crystal & system & method & remark & result \\
\hline
dissociative electron attachment to gas-phase AsI$_2$ yielding AsI⁻ + I & - & PBE0-D3(BJ)//ωB97X-D3(BJ) & not checked against measurements & 0 K thermochemical threshold energy 0.63 eV \\
NiCp2 adsorbed on Si(100)-(2×1), with one Cl on each dimer atom & coverage 0.85 per nm², intact & r²SCAN+rVV10 & the gap nearly closes, so it's sensitive to the cell and method & E$_{def}$(surface) 0.01 eV; adsorbate deformation energy 0.01 eV; interaction energy between the distorted adsorbate and distorted surface -0.57 eV; nonlocal dispersion component of E$_{ads}$ -0.37 eV \\
attack of aqueous HF$_2$⁻, accompanied by NH$_4$⁺, that breaks the Ge–Ge bond of the Ge cluster model Ge(GeH$_3$)(OH)$_2$-GeH$_3$ & 3 further explicit waters, etchant at 1 mol/L, its parts already together, an alternative to the lowest path found, associative path & ωB97M-V/C-PCM//B3LYP-D4 & this method missed its lab check; ωB97M-V's barriers for Ge and SiGe are far above those from measured etch rates & ΔG‡ at 25 °C (maximum rise in G from the reactants or any prior minimum) 132.0 kJ mol⁻¹ \\
first intermediate in the aqueous cleavage of the Si-O bond of Si(OSi(OH)3)F2-OSi(OH)3 (a cluster model of SiO2) by HF with H3O⁺ & 3 further explicit waters, etchant at 1 mol/L, its parts already together, associative path; at this point: adduct & ωB97M-V/SMD//B3LYP-D4 & - & Wiberg bond index (WBI) for the Si-O bond to the departing group 0.68; q$_{IAO}$(central Si) 2.02 e; intrinsic atomic orbital (IAO) charge of the departing oxygen -1.02 e \\